Computed values

clean Si(001)-(2×1) surface, reaction PCl3(g) → PCl2* + Cl* (dissociative adsorption; the two halves go to opposite ends of two neighbouring dimers) at whichever two nearby dimer atoms give the lowest path (bare Si and bare Si), slab model with a 2.36 nm² lateral cell
functional: rev-vdW-DF2//r²SCAN+rVV10
remark: r2SCAN+rVV10 missed its lab check on barriers
activation energy with respect to the adsorbed reactant: 0.26 eV
TS energy vs. separated reactants: -0.56 eV
reverse activation energy: 2.10 eV

the gas-phase reaction CH3C(O)NCH2 → CH3CO + CH2N
functional: RPBE//PBE0-D3(BJ)
remark: not checked against measurements
reaction enthalpy ΔrH at T = 298 K: 266.6 kJ mol⁻¹

bare CoSi2(111), ending in a Si-Co-Si trilayer, O atom (bonded to C, and to Si of the surface) of intact adsorbed EtCOOH, coverage 0.91 per nm²
functional: r²SCAN ΔSCF on r²SCAN+rVV10 geometries
remark: its lab check passed, but had no case like this; at best metastable, as a reacted form is lower
O 1s binding energy (referenced to the Fermi level, calibrated to one measured line): 533.14 eV

ZnGaInO4 (space group P2/m), fluorine–fluorine defect pair (F(i)–F(i)), ordered cation sublattice, most stable configuration taken separately for each charge state
functional: HSE06 hybrid DFT
remark: not checked against measurements
lowest principal elastic dipole moment at charge -2 and EF = Ev (positive sign: defect expands the lattice): 5.0 eV
intermediate principal double-force moment of the defect (elastic dipole, positive = expansive), charge -2, Fermi level at the top of the valence band: 21.2 eV
largest elastic dipole eigenvalue at charge -2, Fermi energy at the valence-band maximum (positive if the lattice expands): 29.9 eV